Simulation summary

r2SCAN+rVV10 gives a (20-1) slab of MnTe2S6 (C2/m) (top layer 2 S, then S) an isotropic surface stress f (tensile positive) of 0.0 N/m. r2SCAN+rVV10 with HSE06 band edges predicts that Cr replacing Cu in příbramite (CuSbSe2) (Pnma) has a (+/0) thermodynamic transition level above the valence band edge of 0.65 eV and a (+/0) thermodynamic transition level below the conduction band edge of 0.56 eV. HSE06 predicts that C7H6AgNO2 (Pna21) has a computed monolayer band gap of 3.76 eV. r²SCAN gives a (110) slab of Li2MgIr (P-43m) (top layer half a plane of Li, then Li4Mg2Ir2) a WF of 3.26 eV. r2SCAN+rVV10 gives a (100) slab of CuC2N3 (Cmcm) (top layer CuC2N3, then CuC2N3, from the bulk band edges) an ionization potential of 5.75 eV. HSE06 predicts that C on O's site next to F on O's site in alpha-quartz SiO2 (P3221) (remark: C_O–F_O(0) has rearranged away from the named sites) has a M_tot (q = 0) of 1 μB. r²SCAN predicts that the (20-1) surface of BaCF (C2/m) (ending in F over C) has a F surface-atom displacement along the outward normal, referenced to the slab center of -0.19 Å. r2SCAN+rVV10 with HSE06 band edges gives a N monovacancy in C4H7ClN2Na2O4S (Imma) (reservoirs: phases into which the host would decompose) a defect formation energy ΔH_D,q (q = +1, E_F = E_V) of 1.84 eV, a defect formation energy ΔH_D,q (q = 0, E_F = E_V) of 3.05 eV and a defect formation energy ΔH_D,q (q = -1, E_F = E_V) of 5.82 eV. HSE06 gives a (101) slab of Ti2Pt2GaSb (I-42d) (top layer half a plane of Pt, then TiSb, Pt and TiGa, from the bulk band edges) an ionization potential of 4.73 eV. r²SCAN gives the (100) surface of CaTi2F10 (C2) (ending in 2 F over CaTi2F6, from the bulk band edges) an E_vac − E_CBM of 5.51 eV. HSE06 gives Bi on Si's site next to Te on Si's site in diamond cubic Si (Fd-3m) a binding energy of the complex ((Bi_{Si}-Te_{Si})^{3+} formed from Bi_{Si}^{+} + Te_{Si}^{2+}, energy released on pairing) of -0.83 eV, a binding energy of the complex ((Bi_{Si}-Te_{Si})^{+} formed from Bi_{Si}^{+} + Te_{Si}^{0}, energy released on pairing) of 0.69 eV and a binding energy of the complex ((Bi_{Si}-Te_{Si})^{0} formed from Bi_{Si}^{0} + Te_{Si}^{0}, energy released on pairing) of 0.74 eV. RPA+ on r2SCAN's orbitals gives S_{i} diffusion in corundum Al2O3 (charge state +2) (remark: this method missed its lab check) an energy barrier for migration in three dimensions of 2.33 eV. r2SCAN+U predicts that a (02-21) slab of Co3Sb4O6F6 (R3) (top layer half a plane of O2F2, then Sb and, on the other side, top layer half a plane of O2F2, then 2 Sb) has an average surface energy of 0.42 J/m2 and a directionally averaged mean tensile surface stress f of 0.8 N/m. r²SCAN predicts that the (010) surface of K2B12F12 (C2/c) (ending in 2 F over half a plane of K and 2 F) has a surface energy of 0.16 J/m2. r2SCAN with HSE06 band edges gives a F self-interstitial in cuspidine (Ca4Si2O7F2) a luminescence band width at 300 K for capture of an electron by the defect with charge 0 of 0.94 eV. r2SCAN+rVV10 gives a (001) slab of ordered Mg0.4Cd0.2Zn0.4Te (I-4m2) (top layer half a plane of Zn, then Te and Mg, from the bulk band edges) an ionization potential of 5.55 eV. r2SCAN+rVV10 gives LaIBr (Cmcm) a basal spacing of the crystal of 6.91 Å and a minimum interlayer atom–atom distance of 4.01 Å. r²SCAN gives a pair made of C replacing O and Mg replacing Hf in monoclinic HfO2 a ΔE relative to the closest pair (lowest found, q = -4, d = 3.84 Å) of -0.83 eV, a ΔE relative to the closest pair (lowest found, q = -4, d = 4.02 Å) of -0.70 eV, a ΔE relative to the closest pair (lowest found, q = -4, d = 4.24 Å) of -0.83 eV, a ΔE relative to the closest pair (lowest found, q = -4, d = 4.36 Å) of -0.89 eV, a ΔE relative to the closest pair (lowest found, q = -4, d = 4.45 Å) of -0.78 eV and a ΔE relative to the closest pair (lowest found, q = -4, d = 4.49 Å) of -0.66 eV. r²SCAN predicts that a (100) slab of Ba2IrPtZn6 (Fm-3m) (top layer half a plane of Ba2Zn2, then IrPtZn4) has an isotropic surface stress f (tensile positive) of 0.9 N/m. r2SCAN+rVV10 gives Cs2MnVS4 (Fddd) a saturation magnetization of 0.19 T. r2SCAN+U gives a random alloy of Sr6YMn0.75Sc0.25(BO3)6 (P-1) a mean magnitude of m_s(Mn) inside atomic spheres of 3.40 μB. HSE06 predicts that a (010) slab of Ca2CrVO7 (Cm) (top layer Ca, then 2 O, from the bulk band edges) has an E_vac − E_CBM of 3.00 eV. r2SCAN+U gives a (010) slab of CsMn2V2O7Cl (Pma2) (top layer half a plane of Mn2Cl2, then Cs) a surface energy of 0.51 J/m2. HSE06 gives a (20-1) slab of Ag2CdGeTe2Se2 (C2) (top layer Ag, then Se, from the bulk band edges) an E_vac − E_CBM of 5.13 eV.